Simulation summary

| crystal | space group | case | method | density [g/cm³] | E_coh per atom [eV per atom] | density of states at the Fermi level [per eV per atom] |
|---|---|---|---|---|---|---|
| Pt32C | Pm-3m | no spin | r²SCAN | 20.84 | 5.68 | 1.61 |